| Crystal | Symmetry | Functional | Remark | Formation energy per atom [eV atom⁻¹] |
|---|---|---|---|---|
| In<sub>5</sub>N<sub>2</sub>AsSb<sub>2</sub> | Cm | r2SCAN+SOC | doubtful: it includes the strain energy of another functional's geometry | -0.02 |
| Ca-Pd-Ag compound CaPd<sub>2</sub>Ag<sub>4</sub> | I4/mmm | PET-OMAD-S (machine-learned potential) | - | -0.21 |
| lanthanum mercury silicide (LaHgSi) | I4<sub>1</sub>md | PET-OMAD-S (machine-learned potential) | - | -0.59 |
| SrMg2Zr3N6 | C2/m | PET-OMAD-S (machine-learned potential) | - | -1.44 |
| lithium barium calcium antimonide (Li<sub>2</sub>BaCaSb<sub>2</sub>) | P-3m1 | DFT (r2SCAN) | - | -1.14 |
| BaCoIrO6 | P312 | DFT (r2SCAN) | - | -1.47 |
| MgTiGa2 | P4/mmm | MS-B86bl | - | -0.35 |
| potassium silver aluminum fluoride (KAgAlF<sub>6</sub>) | C2 | DFT (PBEsol) | - | -2.56 |
| Sn6SiGe3 | R3m | PET-OMAD-S (machine-learned potential) | - | 0.06 |
| Ta-W-Ru-Rh compound TaWRu<sub>4</sub>Rh<sub>2</sub> | P4/mmm | PET-OMat-S (machine-learned potential) | - | -0.23 |
| Zr-Cu-Sn compound ZrCuSn | P-6m2 | SevenNet-0 (machine-learned potential) | - | -0.36 |
| hafnium titanium niobium nitride (Hf<sub>2</sub>Ti<sub>3</sub>NbN<sub>6</sub>) | P-3m1 | DFT (PBEsol) | - | -1.77 |